compound	space group	case	method	remark	result
MnFeGa12	Amm2	Si substituting for Ga (next to 1 Fe and 10 Ga), 1 in 24	PET-MAD-S 1.6 (machine-learned potential)	doubtful: the cells may differ in a second way, such as a distortion that only some of them made, so their differences needn't come from the stated change	substitution energy E_sub 0.5 eV
orthorhombic Al₂CuAg₂	Imm2, No. 44	-	EAM (force field)	doubtful: it relaxed to a cell whose proportions differ from the given one's by over 8%	atomic volume 16 Å³/atom
tetragonal Rh₃Ti₂	I4/mmm, No. 139	-	DFT-r2SCAN	-	formation energy from the elements -0.8 eV atom⁻¹
Ag2HgSI2	Cmc21	(100) surface, 13.6 Å film	r2SCAN+rVV10	-	surface energy σ 0.3 J/m²